SrCu3O4 (P4/mmm) by r²SCAN → elastic modulus c11 339 GPa, elastic modulus c12 129 GPa, elastic modulus c13 31.8 GPa, elastic modulus c33 81.2 GPa, elastic modulus c44 18.7 GPa, elastic modulus c66 70.7 GPa
AgZn14Al (Amm2) by r²SCAN → elastic modulus c44 69.1 GPa, elastic modulus c55 32.7 GPa, elastic modulus c66 34.4 GPa
rhombohedral LaSbO₃ (R3m) by r²SCAN → elastic modulus c11 124 GPa, elastic modulus c12 91.2 GPa, elastic modulus c13 35.6 GPa, elastic modulus c33 32.0 GPa, elastic modulus c44 12.0 GPa, elastic modulus c14 3.4 GPa
orthorhombic Y₂ScCuAl₃Ge₂ (Amm2) by r²SCAN → elastic modulus c44 47.5 GPa, elastic modulus c55 81.2 GPa, elastic modulus c66 85.3 GPa
rhombohedral MnAl₂TiO₆ (R3) by r2SCAN+U → elastic modulus c11 399 GPa, elastic modulus c12 179 GPa, elastic modulus c13 112 GPa, elastic modulus c33 333 GPa, elastic modulus c44 94.0 GPa, elastic modulus c14 20.8 GPa
olivine LiScGeO₄ by r²SCAN → elastic modulus c11 191 GPa, elastic modulus c12 59.1 GPa, elastic modulus c13 57.4 GPa, elastic modulus c22 201 GPa, elastic modulus c23 52.5 GPa, elastic modulus c33 209 GPa
rhombohedral NaSr₃IrO₆ (R3̄c) by r²SCAN → elastic modulus c11 178 GPa, elastic modulus c12 78.5 GPa, elastic modulus c13 60.0 GPa, elastic modulus c33 188 GPa, elastic modulus c44 60.6 GPa, elastic modulus c14 1.6 GPa
monoclinic Y₂Cr₄Ga₃C₃ (C2/c) by r²SCAN → elastic modulus c11 273 GPa, elastic modulus c12 59.8 GPa, elastic modulus c13 61.0 GPa, elastic modulus c22 271 GPa, elastic modulus c23 64.7 GPa, elastic modulus c33 235 GPa
Y8NSe4S3 (R-3m) by r²SCAN → elastic modulus c11 164 GPa, elastic modulus c12 48.5 GPa, elastic modulus c13 63.3 GPa, elastic modulus c33 150 GPa, elastic modulus c44 71.1 GPa, elastic modulus c14 -24.4 GPa
monoclinic SrCa₂LaSe₄ (P2/m) by r2SCAN+rVV10 → elastic modulus c11 100 GPa, elastic modulus c12 29.9 GPa, elastic modulus c13 38.4 GPa, elastic modulus c22 101 GPa, elastic modulus c23 41.2 GPa, elastic modulus c33 89.6 GPa
monoclinic LaBiO₂Se (P2₁/m) by r²SCAN → elastic modulus c46 -7.7 GPa
monoclinic Ca₈Ir₂Ga (C2/m) by r²SCAN (remark: elastically unstable) → elastic modulus c11 63.6 GPa, elastic modulus c12 20.1 GPa, elastic modulus c13 20.6 GPa, elastic modulus c22 72.1 GPa, elastic modulus c23 18.4 GPa, elastic modulus c33 52.2 GPa